Computed values

formula & symmetry & case & functional & remark & result \\
\hline
CdBaO$_2$ & P3$_1$21 & - & PET-OMat-S (machine-learned potential) & without LO-TO splitting & top zone-centre optical mode 505 cm-1 \\
MgCaSi$_3$ & Pmn2$_1$ & - & DFT (PBEsol) & - & cell volume per atom 22.2 Å^3/atom \\
BeCdZn2Se4 & R3m & - & DFT (r2SCAN) & - & effective mass of electrons 0.14 mₑ \\
Hf4Zr2TiCrN4 & Imm2 & - & DFT (r2SCAN) & - & calculated bandgap 0.00 eV \\
AgCuBr6 & R-3 & - & TASK & - & average DOS within approximately ±0.2 eV of the Fermi level 0.964 states/eV per atom \\
Zn$_3$CdSe$_3$Te & P3m1 & - & DFT (r2SCAN) & - & lattice parameter a 4.137 Å; lattice parameter c 13.81 Å; ρ 5.460 g/cm^3; mean nearest-neighbor separation 2.514 Å \\
AlV & P2$_1$/m & - & DFT (r2SCAN) & - & cell volume per atom 14.1 Å^3/atom \\
AgCa$_2$Si & Fm-3m & - & DFT-LDA & - & cell volume per atom 21.9 Å^3/atom \\
In$_2$MgSe$_3$S & P1 & - & hybrid DFT (HSE06) & doubtful: it includes the strain energy of another functional's geometry & enthalpy of mixing ΔH$_{mix}$ from the I-4 end members MgIn$_2$Se$_4$ and MgIn$_2$S$_4$ 1.951 meV per atom \\
Pb$_4$GeSe$_3$Te$_2$ & R3m & - & hybrid DFT (HSE06) & doubtful: the cells may differ in a second way, such as a distortion that only some of them made, so their differences needn't come from the stated change & calculated bandgap 0.61 eV \\
AlCoMn$_2$ & F-43m & +3% [110]/[001] shear strain & DFT (r2SCAN) & - & mean nearest-neighbor separation 2.513 Å; minimum first-shell distance around Co 2.506 Å; d$_{max}$ from Co to its first coordination shell 2.611 Å \\
Zn$_2$Au$_2$La & I4/mmm & +1.5% axial strain along [001] at fixed cross-section & hybrid DFT (HSE06) & - & calculated bandgap 0.00 eV \\
Pt$_3$Ba & R-3m & -4.5% [11-20] uniaxial strain & BEEF-vdW & - & average DOS within approximately ±0.2 eV of the Fermi level 0.606 states/eV per atom; average Fermi velocity 5.122 10⁵ m/s; E$_{strain}$ 29.79 meV per atom; uniaxial tensile stress (negative in compression) -8.303 GPa \\
NiAs-type MgSe & P63/mmc & - & DFT (PBEsol) & - & lowest q = 0 optical phonon frequency ν$_{opt}$ (minus sign if imaginary) 124.9 cm-1; mean phonon thermal conductivity κ$_{ph}$ at a temperature of 300 K 4.963 W/mK; κ$_L$ (⊥ c, 300 K) 4.313 W/mK; c-axis lattice thermal conductivity at 300 K 6.264 W/mK; isotopically pure lattice thermal conductivity κ$_{pure}$ at 300 K, averaged over x, y and z 5.119 W/mK \\
TiNbSe4 & P2/m & - & DFT-LDA & - & average DOS within approximately ±0.2 eV of the Fermi level 0.489 states/eV per atom \\
PbSnIn$_2$ & I-4m2 & +1% [010] uniaxial strain & PBEsol+D3(BJ) & doubtful & average Fermi velocity 9.641 10⁵ m/s \\